Simulation summary

The band of the C-H stretch of CH bonded to two C and Ru (4 modes per cell) at the reacting site before the step O-H* + O-Ru(EtCp)* → (O)2Ru* + EtCpH (earlier: Ru(EtCp)(dmpd) binds at O-H and loses dmpd as Hdmpd; dmpd = 2,4-dimethylpentadienyl) on amorphous SiO2 with 4.1 OH per nm² (1.5 nm² cell) was studied in DFT-PBEsol (remark: one small patch, and a learned potential made the glass), where its average bond length for the stretching mode equals 1.092 angstrom. Within r²SCAN+rVV10, the band of the C-C stretch of CH3 bonded to C (mixed with the rock of CH3 bonded to C; the higher in wavenumber of 2 such; 3 modes per cell) at the reacting site after the step Si-H* + Hf(NEtMe)4 → Si-Hf(NEtMe)3* + HNEtMe on H-passivated Si(111) surface with one H bonded to each top-layer Si (cell covering 1.2 square nanometres) (remark: the product may have lower forms) is found to have an average bond length for the stretching mode of 1.526 angstrom, a Cartesian interatomic force constant along the bond of 17.5 eV/Å² and a fraction of the band's vibrational character from the assigned motion of 32 %. The band of the Mo-S stretch of S bonded to Mo and Zn (one mode per cell) at the reacting site after the step S-H* + MoO2Cl2 → S-MoO2Cl* + HCl on zinc-blende ZnS(110) with 1 ML of H₂S (one per surface Zn), one-third dissociated into SH and H (cell covering 1.2 square nanometres) was studied in r²SCAN+rVV10 (remark: the product may have lower forms), where its average bond length for the stretching mode equals 2.251 angstrom and its Cartesian interatomic force constant along the bond equals 15.9 eV/Å². Within rev-vdW-DF2, the band of the Ru-C stretch of CH bonded to two C and Ru (mixed with the skeletal bend at CH bonded to two C and Ru; one mode per cell) at the reacting site after the step Ru(chd)(CO)3 → Ru(chd)(CO)2* + CO (chd = 1,3-cyclohexadiene) on β-Si3N4(0001) with 6.0 NH2 and 6.0 NH per nm² (1.5 nm² cell) (remark: the product may have lower forms) is found to have an average bond length for the stretching mode of 2.164 angstrom. The band of the N-C stretch of CH3 bonded to N (mixed with the C-C stretch of CH3 bonded to C; the 3rd highest in wavenumber of 3 such; 3 modes per cell) at the reacting site after the step Hf(NEtMe)4 → Hf(NEtMe)3* + NEtMe* on clean Ge(100)-p(2×2) with buckled dimers (cell covering 1.3 square nanometres) was studied in r²SCAN+rVV10 (remark: the product may have lower forms), where its average bond length for the stretching mode equals 1.471 angstrom, its Cartesian interatomic force constant along the bond equals 17.8 eV/Å² and its fraction of the band's vibrational character from the assigned motion equals 51 %. The band of the O-H stretch of weakly hydrogen-bonded OH bonded to Ga (one mode per cell) at the reacting site after the step O-ZrCl3* + H2O → O-ZrCl2(OH)* + HCl (earlier: ZrCl4 binds at O-H and loses Cl as HCl) on amorphous InGaZnO4 with 6.9 OH per nm² (1.2 nm² cell) was studied in r²SCAN+rVV10 (remark: one small patch, and a learned potential made the glass; other bonds also changed, which the equation doesn't show; the product may have lower forms), where its average bond length for the stretching mode equals 0.967 angstrom, its Cartesian interatomic force constant along the bond equals 47.9 eV/Å² and its hydrogen-bonded H···O separation equals 2.50 angstrom. The band of the Si-H stretch of SiH3 bonded to Si (the higher in wavenumber of 2 such; 2 modes per cell) at the reacting site after the step Si2H6(g) → Si2H5* + H* (at the two atoms of one dimer (bare Si and bare Si)) on clean Si0.5Ge0.5(001)-2×1 (2.5 nm² cell) was studied in rev-vdW-DF2 (remark: the product may have lower forms), where its average bond length for the stretching mode equals 1.497 angstrom. The band of the antisymmetric Ru-C stretch of CH bonded to two C and Ru (mixed with the skeletal bend at CH bonded to two C and Ru; 2 modes per cell) at the reacting site after the step RuCp2 → C10H9Ru* + H* (RuCp2 dissociates at a C-H bond of a ring) on bare Ru(0001) (1.0 nm² cell) was studied in rev-vdW-DF2 (remark: the product may have lower forms), where its average bond length for the stretching mode equals 2.188 angstrom. The band of the Mo-C stretch of C bonded to Mo and O (the higher in wavenumber of 2 such; one mode per cell) at the reacting site after the step Mo(CO)6 → Mo(CO)5* + CO on hydroxylated (1̄11)-oriented monoclinic HfO₂ surface with 2.3 × 10¹⁴ terminal and 2.3 × 10¹⁴ bridging OH per cm² (cell covering 1.3 square nanometres) was studied in DFT-PBEsol (remark: the product may have lower forms), where its average bond length for the stretching mode equals 1.966 angstrom. Within r²SCAN+rVV10, the band of the Al-O stretch of OH bonded to two Al and Hf (the higher in wavenumber of 2 such; one mode per cell) at the reacting site before the step O-H* + (O)2HfCl2* → (O)3HfCl* + HCl (earlier: HfCl4 binds at O-H and loses Cl as HCl, then the grafted group loses Cl as HCl to another O-H) on hydroxylated α-Al₂O₃(0001) (15.3 bridging OH/nm²) (cell covering 1.4 square nanometres) is found to have an average bond length for the stretching mode of 1.819 angstrom and a Cartesian interatomic force constant along the bond of 10.7 eV/Å². The band of the C-H stretch of CH3 bonded to Mo and Si (the higher in wavenumber of 2 such; 2 modes per cell) at the reacting site before the step Cl* + SiMe3* → SiMe3Cl (earlier: SiMe3Cl dissociates at its bond to Cl) on bare (110)-oriented Mo (cell covering 1.1 square nanometres) was studied in r²SCAN+rVV10, where its average bond length for the stretching mode equals 1.094 angstrom and its Cartesian interatomic force constant along the bond equals 30.3 eV/Å².